DFT results

Within ωB97M-V/SMD//B3LYP-D4, the second intermediate in the aqueous cleavage of the Si-N bond of Si(NH2)2(OH)-NHSiH3 (a cluster model of silicon nitride) by F⁻ (3 further explicit waters, etchant at 1 mol/L, associative path; at this point: adduct) is found to have a Si-N Wiberg bond order (bond to the leaving group) of 0.31, an intrinsic atomic orbital charge on the central Si of 1.81 e, an intrinsic atomic orbital charge on the leaving N of -0.95 e and a Si-F Wiberg bond order (new bond) of 0.50.

Within ωB97M-V/SMD//B3LYP-D4, the second intermediate in the aqueous cleavage of the Si-N bond of Si(NHSiH3)2(NH2)-NH2 (a cluster model of silicon nitride) by F⁻ (3 further explicit waters, etchant at 1 mol/L, associative path; at this point: adduct) is found to have a Si-N Wiberg bond order (bond to the leaving group) of 0.45, an intrinsic atomic orbital charge on the central Si of 1.75 e, an intrinsic atomic orbital charge on the leaving N of -0.78 e and a Si-F Wiberg bond order (new bond) of 0.44.

Within ωB97M-V/SMD//B3LYP-D4, the second transition state in the aqueous cleavage of the Si-N bond of Si(OH)3-NH2 (a cluster model of silicon nitride) by water (helped by ethylenediamine) (3 further explicit waters, etchant at 1 mol/L, associative path; at this point: H transfer) is found to have a Si-N Wiberg bond order (bond to the leaving group) of 0.38, an intrinsic atomic orbital charge on the central Si of 1.84 e and an intrinsic atomic orbital charge on the leaving N of -0.76 e.

the second transition state in the aqueous cleavage of the Si-N bond of Si(OH)-NH at a corner of the cage Si4(NH)6, whose other corners bear H (a cluster model of silicon nitride) by H3PO4 (3 further explicit waters, etchant at 1 mol/L, associative path; at this point: Si-N breaks) was studied in ωB97M-V/SMD//B3LYP-D4, where its Si-N Wiberg bond order (bond to the leaving group) equals 0.22, its intrinsic atomic orbital charge on the central Si equals 1.78 e and its intrinsic atomic orbital charge on the leaving N equals -0.98 e.

Within ωB97M-V/SMD//B3LYP-D4, the second intermediate in the aqueous cleavage of the Si-N bond of Si(NH2)3-NHCH3 (a cluster model of SiCN) by F⁻ (3 further explicit waters, etchant at 1 mol/L, associative path; at this point: adduct) is found to have a Si-N Wiberg bond order (bond to the leaving group) of 0.41, an intrinsic atomic orbital charge on the central Si of 1.75 e, an intrinsic atomic orbital charge on the leaving N of -0.64 e and a Si-F Wiberg bond order (new bond) of 0.47.

Within ωB97M-V/SMD//B3LYP-D4, the second intermediate in the aqueous cleavage of the Si-N bond of Si(NHSiH3)2(OH)-NHSiH3 (a cluster model of silicon nitride) by NH2OH (by its O) (3 further explicit waters, etchant at 1 mol/L, associative path; at this point: adduct) is found to have a Si-N Wiberg bond order (bond to the leaving group) of 0.75, an intrinsic atomic orbital charge on the central Si of 1.74 e and an intrinsic atomic orbital charge on the leaving N of -1.18 e.

Within ωB97M-V/SMD//B3LYP-D4, the third intermediate in the aqueous cleavage of the Si-N bond of Si(NH2)2F-NHSiH3 (a cluster model of silicon nitride) by HCl (3 further explicit waters, etchant at 1 mol/L, its parts already together, associative path; at this point: adduct) is found to have a Si-N Wiberg bond order (bond to the leaving group) of 0.47, an intrinsic atomic orbital charge on the central Si of 1.83 e, an intrinsic atomic orbital charge on the leaving N of -0.95 e and a Si-O Wiberg bond order (new bond) of 0.75.

Within ωB97M-V/SMD//B3LYP-D4, the first transition state in the aqueous cleavage of the Si-N bond of Si(NH2)2(OH)-NHSiH3 (a cluster model of silicon nitride) by water (3 further explicit waters, in pure water, associative path; at this point: Si-O forms) is found to have a Si-N Wiberg bond order (bond to the leaving group) of 0.74, an intrinsic atomic orbital charge on the central Si of 1.74 e, an intrinsic atomic orbital charge on the leaving N of -1.19 e and a Si-O Wiberg bond order (forming bond) of 0.19.

TS3 for Si–N cleavage in Si(NHSiH3)(NH2)2-NHSiH3 (Si3N4 cluster model) by H3PO4 in water (3 further explicit waters, etchant at 1 mol/L, associative path; at this point: Si-N breaks) was studied in ωB97M-V/SMD//B3LYP-D4, where its Si-N Wiberg bond order (bond to the leaving group) equals 0.12, its intrinsic atomic orbital charge on the central Si equals 1.80 e and its intrinsic atomic orbital charge on the leaving N equals -1.00 e.

the second transition state in the aqueous cleavage of the Si-N bond of Si(NH2)3-NH2 (a cluster model of silicon nitride) by HF with acetic acid (3 further explicit waters, etchant at 1 mol/L, its parts already together, associative path; at this point: H transfer) was studied in ωB97M-V/SMD//B3LYP-D4, where its Si-N Wiberg bond order (bond to the leaving group) equals 0.42, its intrinsic atomic orbital charge on the central Si equals 1.79 e and its intrinsic atomic orbital charge on the leaving N equals -0.78 e.

Within ωB97M-V/SMD//B3LYP-D4, the seventh intermediate in the aqueous cleavage of the Si-N bond of Si(NHSiH3)2F-NHSiH3 (a cluster model of silicon nitride) by water (helped by H2SO4) (3 further explicit waters, etchant at 1 mol/L, its parts already together, associative path; at this point: adduct) is found to have a Si-N Wiberg bond order (bond to the leaving group) of 0.44, an intrinsic atomic orbital charge on the central Si of 1.80 e, an intrinsic atomic orbital charge on the leaving N of -0.94 e and a Si-O Wiberg bond order (new bond) of 0.73.

Within ωB97M-V/SMD//B3LYP-D4, the third intermediate in the aqueous cleavage of the Si-N bond of Si(NH2)2F-NH2 (a cluster model of silicon nitride) by OH⁻ (3 further explicit waters, etchant at 1 mol/L, associative path; at this point: adduct) is found to have a Si-N Wiberg bond order (bond to the leaving group) of 0.70, an intrinsic atomic orbital charge on the central Si of 1.78 e, an intrinsic atomic orbital charge on the leaving N of -1.01 e and a Si-O Wiberg bond order (new bond) of 0.87.

the first activated complex formed as H3PO4 splits the silicon–nitrogen bond of Si(CH3)(OH)2-NHSiH3 (a cluster mimicking SiCN) in aqueous solution (3 further explicit waters, etchant at 1 mol/L, associative path; at this point: Si-O forms) was studied in ωB97M-V/SMD//B3LYP-D4, where its Si-N Wiberg bond order (bond to the leaving group) equals 0.49, its intrinsic atomic orbital charge on the central Si equals 1.77 e, its intrinsic atomic orbital charge on the leaving N equals -0.94 e and its Si-O Wiberg bond order (forming bond) equals 0.16.

the second transition state in the aqueous cleavage of the Si-N bond of Si(OH)3-NHSi(OH)3 (a cluster model of silicon nitride) by HF with H3O⁺ (3 further explicit waters, etchant at 1 mol/L, its parts already together, associative path; at this point: Si-N breaks) was studied in ωB97M-V/SMD//B3LYP-D4, where its Si-N Wiberg bond order (bond to the leaving group) equals 0.22, its intrinsic atomic orbital charge on the central Si equals 1.94 e and its intrinsic atomic orbital charge on the leaving N equals -1.01 e.

the sixth transition state in the aqueous cleavage of the Si-N bond of Si(NH2)3-N(SiH3)2 (a cluster model of silicon nitride) by water (helped by HF) (3 further explicit waters, etchant at 1 mol/L, associative path; at this point: 2 H transfers) was studied in ωB97M-V/SMD//B3LYP-D4, where its Si-N Wiberg bond order (bond to the leaving group) equals 0.41, its intrinsic atomic orbital charge on the central Si equals 1.72 e and its intrinsic atomic orbital charge on the leaving N equals -1.10 e.

the second intermediate in the aqueous cleavage of the Si-N bond of Si(NHSiH3)2F-NHSiH3 (a cluster model of silicon nitride) by F⁻ with NH4⁺ (3 further explicit waters, etchant at 1 mol/L, its parts already together, associative path; at this point: adduct) was studied in ωB97M-V/SMD//B3LYP-D4, where its Si-N Wiberg bond order (bond to the leaving group) equals 0.52, its intrinsic atomic orbital charge on the central Si equals 1.83 e and its intrinsic atomic orbital charge on the leaving N equals -0.95 e.